First-principles data

DFT (LDA) predicts that cadmoselite (CdSe) has a lowest optical phonon at the zone centre (negative if imaginary) of 31.20 cm⁻¹.
DFT (PBE) gives FeAsS (space group P21/c) (-1% biaxial strain in the (100) plane) an electron effective mass of 2.52 m_e.